Task: estimate the r²SCAN result for RhBaTeO6 (space group P312).
Answer: density of states within about 0.2 eV of the Fermi level 0.508 states/eV per atom, spin polarisation near the Fermi level -99.86 % and largest spin moment on one atom 0.536 μB

Q: What does vdW-DF2 give for a (110) film of CuAu5Sn4 (about 12 Å thick, with In for the outermost Sn)?
A: The work function is 4.66 eV.

Task: estimate the r²SCAN result for copper replacing gold (Cu_Au) in AuPdO2 (space group P6_3/mmc) (substituted fraction x = 1/8).
Answer: substitution energy -0.53 eV

Q: What does HSE give for the (111) surface of ReRb2Cl6 (space group Fm-3m) (film 11.5 angstroms in thickness) (remark: not the ground state)?
A: The electron affinity is 3.51 eV.

Task: estimate the HSE result for germanium replacing silicon (Ge_Si) (5-fold site) in AgAu4Ba2Si3 (space group C222) (substituted fraction x = 1/9).
Answer: density of states within about 0.4 eV of the Fermi level 0.318 states/eV per atom

Q: What does GGA-PBEsol give for the (10-10) surface of GdKTe2 (space group R-3m) (film 7.7 angstroms in thickness)?
A: The magnetic moment is 1.75 μB per atom.

Task: estimate the HSE result for a two-dimensional crystal of ordered W0.5Mo0.5SSe (remark: doubtful).
Answer: ionization energy 6.35 eV

Task: estimate the GGA-PBEsol result for Ag2CsBrCl2 (space group Cmcm).
Answer: volume 30.4 Å³ per atom